DFT results

[r²SCAN+U+rVV10] CuFeBr2Cl2 [P1]: Fe–Cl nearest-neighbor distance = 2.23 Å, Cu–Cl nearest-neighbor distance = 2.28 Å, Fe–Br nearest-neighbor distance = 2.37 Å
[r²SCAN] Sr2NbWN5 [Cmc21]: W–N nearest-neighbor distance = 1.79 Å, Nb–N nearest-neighbor distance = 1.82 Å, Sr–N nearest-neighbor distance = 2.61 Å
[r²SCAN] Ti3Pt2In3 [P-62m]: Ti–Pt nearest-neighbor distance = 2.71 Å, Pt–In nearest-neighbor distance = 2.90 Å
[r²SCAN] Pu3Pd4 [R-3]: NN Pd–Pd separation = 2.86 Å, Pu–Pd nearest-neighbor distance = 2.89 Å
[r²SCAN] HfNiSb [P-6m2]: Ni–Sb nearest-neighbor distance = 2.39 Å, Hf–Ni nearest-neighbor distance = 3.02 Å
[r²SCAN] Mg14FeZn [Amm2]: Mg–Fe nearest-neighbor distance = 2.93 Å, Mg–Zn nearest-neighbor distance = 2.94 Å, NN Mg–Mg separation = 3.02 Å
[r²SCAN+rVV10] Cs2Hg2NpSe5 [P2/c]: Hg–Se nearest-neighbor distance = 2.52 Å, Np–Se nearest-neighbor distance = 2.85 Å, Cs–Se nearest-neighbor distance = 3.52 Å
[r²SCAN+U+rVV10] CrTiCl6 [C2/c]: Cr–Cl nearest-neighbor distance = 2.35 Å, Ti–Cl nearest-neighbor distance = 2.42 Å
[r²SCAN+rVV10] ZnIn2Te2S2 [C2]: Zn–S nearest-neighbor distance = 2.37 Å, In–S nearest-neighbor distance = 2.50 Å, Zn–Te nearest-neighbor distance = 2.65 Å
[r²SCAN] Li2ScSbSe4 [P2/m]: Sc–Se nearest-neighbor distance = 2.74 Å, Li–Se nearest-neighbor distance = 2.76 Å, Sb–Se nearest-neighbor distance = 2.83 Å
[r²SCAN] SrIr2In2 [P21/m]: NN Ir–Ir separation = 2.53 Å, Ir–In nearest-neighbor distance = 2.68 Å, Sr–Ir nearest-neighbor distance = 3.07 Å
[r²SCAN] Nb5AlAs2 [I4/mcm]: NN Al–Al separation = 2.59 Å, NN Nb–Nb separation = 2.59 Å, Nb–As nearest-neighbor distance = 2.68 Å
[r²SCAN] vanthoffite Na6Mg(SO4)4: S–O nearest-neighbor distance = 1.47 Å, Mg–O nearest-neighbor distance = 2.07 Å, Na–O nearest-neighbor distance = 2.30 Å
[r²SCAN] Cu13P2 [P-1]: Cu–P nearest-neighbor distance = 2.24 Å, NN Cu–Cu separation = 2.41 Å
[r²SCAN+rVV10] YInTe2 [P3m1]: Y–Te nearest-neighbor distance = 3.01 Å, In–Te nearest-neighbor distance = 3.23 Å
[r²SCAN+rVV10] C36H20F8N4O8 [P-1]: C–H nearest-neighbor distance = 1.08 Å, H–N nearest-neighbor distance = 1.10 Å, H–O nearest-neighbor distance = 1.14 Å, C–O nearest-neighbor distance = 1.22 Å, C–F nearest-neighbor distance = 1.33 Å, C–N nearest-neighbor distance = 1.33 Å
[r²SCAN+U] ZnCoSnF6 [P312]: Zn–F nearest-neighbor distance = 2.03 Å, Co–F nearest-neighbor distance = 2.05 Å, Sn–F nearest-neighbor distance = 2.41 Å
[r²SCAN] TiZn13 [C2/m]: NN Zn–Zn separation = 2.56 Å, Ti–Zn nearest-neighbor distance = 2.65 Å
[r²SCAN] YSc2AgC [P4/mmm]: Sc–C nearest-neighbor distance = 2.24 Å, Y–C nearest-neighbor distance = 2.50 Å, Y–Ag nearest-neighbor distance = 3.16 Å
[r²SCAN] GdPtF7 [P21/c]: Pt–F nearest-neighbor distance = 1.94 Å, Gd–F nearest-neighbor distance = 2.20 Å
[r²SCAN] MgAg6Al2 [P42/mnm]: Ag–Al nearest-neighbor distance = 2.74 Å, Mg–Ag nearest-neighbor distance = 2.76 Å
[r²SCAN+rVV10] Cs3RbMo2S8 [P-3m1]: Mo–S nearest-neighbor distance = 2.16 Å, Rb–S nearest-neighbor distance = 3.13 Å, Cs–S nearest-neighbor distance = 3.47 Å
[r²SCAN+rVV10] CaIn2Sb2 [P63/mmc]: NN In–In separation = 2.79 Å, In–Sb nearest-neighbor distance = 2.87 Å, Ca–Sb nearest-neighbor distance = 3.22 Å
[r²SCAN] InGeNbO6 [P42nm]: Ge–O nearest-neighbor distance = 1.90 Å, Nb–O nearest-neighbor distance = 1.95 Å, In–O nearest-neighbor distance = 2.13 Å